[DFT-PBEsol] Pb₆SeTe₅ (space group C2/m): shear modulus (Hill average) = 27.21 GPa, Young's modulus (Hill average) = 68.12 GPa, Poisson's ratio (Hill average) = 0.252, longitudinal speed of sound in a polycrystal = 3.139 km/s, transverse speed of sound in a polycrystal = 1.808 km/s
[PET-OMAD-S (machine-learned potential)] cesium sodium cadmium sulfide CsNaCdS₂ (space group I-4m2): shear modulus (Hill average) = 13.05 GPa, Young's modulus (Hill average) = 32.84 GPa, elastic constant C11 = 55.29 GPa, elastic constant C12 = 12.19 GPa, elastic constant C13 = 9.41 GPa, elastic constant C33 = 35.81 GPa
[PET-MAD-S 1.6 (machine-learned potential)] scandium indium fluoride ScInF₄ (space group C2/c): shear modulus (Hill average) = 19.68 GPa, Young's modulus (Hill average) = 46.82 GPa, Poisson's ratio (Hill average) = 0.190, longitudinal speed of sound in a polycrystal = 3.571 km/s, transverse speed of sound in a polycrystal = 2.210 km/s, elastic Debye temperature = 286.8 K
[SevenNet-0+D3(BJ) (machine-learned potential)] Zn₃HgSe₂Te₂ (space group P3m1): shear modulus (Hill average) = 12.27 GPa, Young's modulus (Hill average) = 34.11 GPa, elastic constant C11 = 65.55 GPa, elastic constant C12 = 43.84 GPa, elastic constant C13 = 39.97 GPa, elastic constant C33 = 86.57 GPa
[GFN1-xTB (tight binding)] In₃P₂As (space group Cm): shear modulus (Hill average) = 21.17 GPa, Young's modulus (Hill average) = 57.05 GPa, Poisson's ratio (Hill average) = 0.347, Vickers hardness (empirical estimate) = 3.197 GPa, longitudinal speed of sound in a polycrystal = 4.286 km/s, transverse speed of sound in a polycrystal = 2.072 km/s
[MACE-MPA-0 (machine-learned potential)] intermetallic Ta₂W₂Cu (space group I4/mmm): shear modulus (Hill average) = 79.85 GPa, Young's modulus (Hill average) = 214.8 GPa, elastic constant C11 = 334.6 GPa, elastic constant C12 = 179.0 GPa, elastic constant C13 = 186.7 GPa, elastic constant C33 = 305.5 GPa
[PET-MAD-S 1.6 (machine-learned potential)] tungsten niobium silicide WNb₂Si₂ (space group P4/mbm): shear modulus (Hill average) = 107.7 GPa, Young's modulus (Hill average) = 272.8 GPa, elastic constant C11 = 346.0 GPa, elastic constant C12 = 131.0 GPa, elastic constant C13 = 133.3 GPa, elastic constant C33 = 275.8 GPa
[PET-OMat-S (machine-learned potential)] MnSb2 (space group I4/mcm): shear modulus (Hill average) = 28.48 GPa, Young's modulus (Hill average) = 62.27 GPa, elastic constant C11 = 73.22 GPa, elastic constant C12 = -1.25 GPa, elastic constant C13 = 2.89 GPa, elastic constant C33 = 74.14 GPa
[PET-MAD-S 1.6 (machine-learned potential)] intermetallic CaCuZn₂ (space group R3m): shear modulus (Hill average) = 24.76 GPa, Young's modulus (Hill average) = 64.10 GPa, elastic constant C11 = 121.8 GPa, elastic constant C12 = 51.16 GPa, elastic constant C13 = 21.17 GPa, elastic constant C33 = 68.46 GPa
[DFT-r2SCAN] chalcopyrite CuBS₂: shear modulus (Hill average) = 69.19 GPa, Young's modulus (Hill average) = 174.7 GPa, elastic constant C11 = 187.7 GPa, elastic constant C12 = 87.78 GPa, elastic constant C13 = 93.22 GPa, elastic constant C33 = 179.1 GPa
[PET-MAD-S 1.6 (machine-learned potential)] intermetallic CaPdAuZn (space group R3m): shear modulus (Hill average) = 27.48 GPa, Young's modulus (Hill average) = 71.50 GPa, elastic constant C11 = 127.0 GPa, elastic constant C12 = 59.51 GPa, elastic constant C13 = 32.18 GPa, elastic constant C33 = 71.32 GPa
[SevenNet-l3i5+D3(BJ) (machine-learned potential)] sodium lead thallium bromide NaPbTlBr₆ (space group P312): shear modulus (Hill average) = 6.24 GPa, Young's modulus (Hill average) = 17.04 GPa, elastic constant C11 = 31.45 GPa, elastic constant C12 = 19.67 GPa, elastic constant C13 = 15.91 GPa, elastic constant C33 = 26.57 GPa